ZnMgSi₂O₆ (C2/c, No. 15) by PBEsol => mean distance from Mg to its 6 nearest neighbours 2.113 Å, mean distance from Zn to its 6 nearest neighbours 2.296 Å